First-principles data

## bare tetragonal SrTiO3(001), SrO-ended, ordered monolayer of the amine C8H19N (R-NH2 → RNH2*, R = octyl), 4.95 molecules per nm², 3 per cell
optB88-vdW on rev-vdW-DF2 geometries results
remark: not checked against measurements
reaction energy per molecule (from the uncoated surface and the gas, negative if favourable): -1.66 eV

## unfunctionalized TiN(100), ordered monolayer of the alcohol C4H10O (R-OH → RO* + ½ H2, R = butyl), 3.74 molecules per nm², 1 per cell
r2SCAN+rVV10 on rev-vdW-DF2 geometries results
remark: not checked against measurements
reaction energy per molecule (from the uncoated surface and the gas, negative if favourable): -1.78 eV
work function of the uncoated surface: 2.80 eV